Calculated properties

compound  space group  case  theory  remark  workfunction [eV]
Mo₂ZrN₃  Cmc2₁  (010) surface, 22.5 Å thick layer  DFT-PBEsol  -  4.08
CuZrHf  I4mm  (100) surface, 4.7 Å thick layer  r²SCAN+SOC  -  3.55
RbNiFeAs2  I-4m2  (100) surface, 3.8 Å film  DFT-PBE  doubtful  4.20
CrB-type nickel monoboride  -  (001) surface, 5.9 Å thick layer  DFT-PBEsol  -  5.26